Calculated properties

According to DD-r²SCAN, Be(B) in c-BN (lowest formation energy configuration for each q) (remark: not checked against measurements) has a defect relaxation volume in charge state -1 at EF = E_VBM of 2.7 Å3, a trace of the relaxation volume tensor for q = -1, EF at the CBM of 2.1 Å3, a biaxial strain coefficient of the formation energy ((001) plane, tensile strain positive) in charge state -1, Fermi energy at the valence-band maximum of -109 meV/% and a strain derivative of the defect formation energy under uniaxial tension along [110], charge state -1, Fermi level at the VBM of -55 meV/%.
According to HSE06, As(Si)-V(Si) in Si (lowest-energy structure on the migration pathway) (remark: the same calculation in r2SCAN missed its lab check) has a defect relaxation volume in charge state -1 at EF = E_VBM of -13.4 Å3 and a trace of the relaxation volume tensor for q = -1, EF at the CBM of -10.5 Å3.
According to r2SCAN, S(O) in monoclinic HfO2 (lowest formation energy configuration for each q) (remark: not checked against measurements) has a defect relaxation volume in charge state -1 at EF = E_VBM of 6.5 Å3 and a trace of the relaxation volume tensor for q = -1, EF at the CBM of 5.6 Å3.
According to RPBE, Au on Ni's site in MnP-type NiSi (Pnma) (remark: not checked against measurements) has a relaxation volume of 10.0 Å3, a dE_f/dε for biaxial strain in the (001) plane, tension positive of -131 meV/% and a formation energy change per unit tensile strain under [100] uniaxial stress of -27 meV/%.
According to DD-r²SCAN, Cu(Zn)-V(O) in zinc oxide ZnO (lowest formation energy configuration for each q) (remark: not checked against measurements) has a defect relaxation volume in charge state +2 at EF = E_VBM of 12.9 Å3, a trace of the relaxation volume tensor for q = +2, EF at the CBM of 17.8 Å3, a biaxial strain coefficient of the formation energy ((001) plane, tensile strain positive) in charge state +2, Fermi energy at the valence-band maximum of -209 meV/%, a strain derivative of the defect formation energy for uniaxial stress along [100] (tensile strain positive), charge state +2, EF at the VBM, minimum over defect orientations of -70 meV/% and a maximum strain derivative of the defect formation energy over orientations, uniaxial tension along [100], charge state +2, Fermi level at the VBM of -51 meV/%.
According to r2SCAN, Cu(i) in rhombohedral LaAlO3 (R-3c) (lowest-energy structure on the migration pathway) (remark: rough, as the host's stress is far from linear; a rival form or path lies close; not checked against measurements) has a defect relaxation volume in charge state +1 at EF = E_VBM of 14.8 Å3 and a trace of the relaxation volume tensor for q = +1, EF at the CBM of 13.9 Å3.
At the HSE06 level, Cd(Al) in aluminum nitride AlN (lowest formation energy configuration for each q) (remark: not checked against measurements) shows a defect relaxation volume in charge state +1 at EF = E_VBM of 10.2 Å3, a trace of the relaxation volume tensor for q = +1, EF at the CBM of 17.2 Å3, a biaxial strain coefficient of the formation energy ((001) plane, tensile strain positive) in charge state +1, Fermi energy at the valence-band maximum of -124 meV/%, a strain derivative of the defect formation energy for uniaxial stress along [100] (tensile strain positive), charge state +1, EF at the VBM, minimum over defect orientations of -83 meV/% and a maximum strain derivative of the defect formation energy over orientations, uniaxial tension along [100], charge state +1, Fermi level at the VBM of -24 meV/%.
According to HSE06, Sn(Ga)-V(Ga) in gallium nitride GaN (lowest-energy structure on the migration pathway) (remark: a rival form or path lies close; not checked against measurements) has a defect relaxation volume in charge state -2 at EF = E_VBM of 9.3 Å3 and a trace of the relaxation volume tensor for q = -2, EF at the CBM of -2.9 Å3.